Calculated properties

r²SCAN predicts that γ-titanium aluminide in P4/mmm, no. 123 (pressurized to 6 GPa) has a ρλ perpendicular to the c-axis of 8.217 10⁻¹⁶ Ω m² and a (ρλ)_c of 10.39 10⁻¹⁶ Ω m².